DFT results

an atomic N adlayer on the Al/Ni-terminated NiAl(110) surface (N coverage of 10.0 atoms/nm²) was studied in r2SCAN+rVV10 on rescaled rev-vdW-DF2 geometries (remark: the same calculation in rev-vdW-DF2 missed its lab check on pure metals; the layer reconstructs the surface, and other reconstructions may be lower; metastable, as a structure with a displaced host atom lies over 1 eV lower), where its average binding energy per N with μ_N = E(NH$_{3}$, g) − (3/2) E(H$_{2}$, g), negative if exothermic equals 0.94 eV.
Within rev-vdW-DF2, an atomic N overlayer on the Sc-terminated (010) facet of ScSi (axes c < a < b, 5.2 N atoms/nm²) (remark: this method missed its lab check on pure metals) is found to have an average binding energy per N with μ_N = E(NH$_{3}$, g) − (3/2) E(H$_{2}$, g), negative if exothermic of -0.17 eV.